DFT results

DFT-PBEsol run on amorphous SiO2 surface model (OH coverage = 4.1 nm⁻²), band of the scissor of CH2 bonded to C and Si (one mode per cell) at the reacting site after the step O-H* + O-Si(nPr)Cl2* → (O)2Si(nPr)Cl* + HCl (earlier: Si(nPr)Cl3 binds at O-H and loses Cl as HCl), lateral cell size 1.5 nm² (remark: such values missed their lab check in r2SCAN+rVV10; one small patch, and a learned potential made the glass; the product may have lower forms) finished: harmonic wavenumber = 1362 cm-1
PBEsol at r²SCAN's lattice run on alpha-Al2O3 (R-3c), C on O's site next to N on O's site, charge +2, C1 symmetry, local vibrational mode: the highest of 2, shared by the defect's C and N (remark: its lab check passed, but had no case like this) finished: harmonic wavenumber = 1127 cm-1
r²SCAN+rVV10 run on bare h-La2O3(0001), gain peak (mostly the antisymmetric C-H stretch of CH3 bonded to N; the higher in wavenumber of 2 such) in the infrared difference spectrum (after less before, reacting groups only, field normal to the surface, 20 cm-1 line width) of the step SiMe3(NMe2) → SiMe3* + NMe2*, lateral cell size 1.2 nm² (remark: such values missed their lab check in r2SCAN+rVV10; the product may have lower forms) finished: harmonic wavenumber = 3020 cm-1
rev-vdW-DF2 run on amorphous InGaZnO4 surface model (OH coverage = 6.9 nm⁻²), band of the O-H stretch of hydrogen-bonded OH bonded to two Zn (one mode per cell) at the reacting site after the step O-H* + WF6 → O-WF5* + HF, lateral cell size 1.2 nm² (remark: such values missed their lab check in r2SCAN+rVV10; one small patch, and a learned potential made the glass; the product may have lower forms) finished: harmonic wavenumber = 3553 cm-1
r²SCAN+rVV10 run on Ru(0001), with a quarter layer of O in hcp hollows (2×2), band of the rock of CH3 bonded to C (mixed with the twist of CH2 bonded to C and Zn; the highest in wavenumber of 4 such; one mode per cell) at the reacting site after the step ZnEt2 → ZnEt* + Et*, 1.0 nm² cell (remark: such values missed their lab check in r2SCAN+rVV10; the product may have lower forms) finished: harmonic wavenumber = 1239 cm-1, vibrational wavenumber in the harmonic approximation with hydrogen exchanged for deuterium = 972 cm-1
DFT-PBEsol run on β-Si3N4(0001) with 6.0 NH2 and 6.0 NH per nm², band of the bend of CH bonded to two C and Ru (mixed with the wag of CH2 bonded to two C; the 3rd highest in wavenumber of 7 such; 2 modes per cell) at the reacting site after the step Ru(chd)(CO)3 → Ru(chd)(CO)2* + CO (chd = 1,3-cyclohexadiene), 1.5 nm² cell (remark: such values missed their lab check in r2SCAN+rVV10; the product may have lower forms) finished: intensity-weighted mean harmonic frequency = 1106 cm-1
DFT-r2SCAN run on gallium nitride, (Al_Ga–B_Ga) defect complex, charge +1, Cs symmetry, local vibrational mode: the 6th highest of 10 found about its light atoms, in a phonon gap (remark: its lab check passed, but had no case like this; further local modes may be missing) finished: harmonic wavenumber = 418 cm-1, harmonic LVM frequency for ¹⁰B instead of ¹¹B at the defect B site = 424 cm-1
r²SCAN+rVV10 run on bare (111)-oriented Ir, band of the skeletal bend at N bonded to two C and two Ir (mixed with the rock of CH3 bonded to N; the higher in wavenumber of 2 such; one mode per cell) at the reacting site after the step SiMe3* → SiMe2* + Me* (earlier: SiMe3(NMe2) dissociates at its bond to NMe2), lateral cell size 1.0 nm² (remark: such values missed their lab check in r2SCAN+rVV10; the product may have lower forms) finished: harmonic wavenumber = 534 cm-1, vibrational wavenumber in the harmonic approximation with hydrogen exchanged for deuterium = 452 cm-1